DFT results

crystal; case; functional; remark; infrared intensity (per cell, field normal to the surface) [km/mol]
low-cristobalite SiO2(101) (single-silanol coverage: 4.9 nm⁻²); band of the C-C stretch of CH2 bonded to C and N (2 modes per cell) at the reacting site after the step O-H* + SiMe3(NC4H8) → O-SiMe2(NC4H8)* + CH4, computational cell 1.6 nm² in area; r2SCAN+rVV10; "not checked against measurements; the product may have lower forms"; 11